First-principles data

Within PBEsol, AlB2-type NbB2 (P6/mmm) is found to have a density of states N(E) averaged over approximately EF ± 0.4 eV of 0.337 states/eV per atom.

The (010) surface plane of orthorhombic AlLiSe2 (#33) (4.1 Å film) was studied in r2SCAN, where its surface energy σ equals 0.31 J m-2.

In2PAs (P3m1) was studied in r2SCAN, where its unit-cell edge length a equals 4.238 angstrom and its cell length c equals 6.966 angstrom.

The (100) surface of Rb4KF5 (I4/m) (8.8 Å film) was studied in r2SCAN, where its EA equals 0.37 eV.

Within PBEsol, Va(Mg)^{×} in cubic La2MgZn (#225) (32-atom cell, from the pure elements) is found to have a formation energy of 0.63 eV.

Within LDA, tetragonal CuSn4 (#125) is found to have a frequency of the lowest Γ-point optical mode (negative values denote imaginary frequencies) of 18.20 1/cm.

Pd(As)^{×} in tetragonal As2La2O2PdZn (#115) (32-atom cell) was studied in r2SCAN, where its density of states N(E) averaged over approximately EF ± 0.4 eV equals 0.356 states/eV per atom.

Within vdW-DF-C09, orthorhombic C2NZr4 (#65) (remark: doubtful: it includes the strain energy of another functional's geometry) is found to have a mixing enthalpy with respect to Cmmm Zr4N3 and Cmmm Zr4C3 of -10.92 meV per atom.